First-principles data

compound & system & functional & remark & highest phonon wavenumber at q = 0 (without LO–TO splitting) [1/cm] \\
\hline
L21 Co$_2$MnSi & -0.5% biaxial strain in the (001) plane & PBEsol & without LO-TO splitting & 328 \\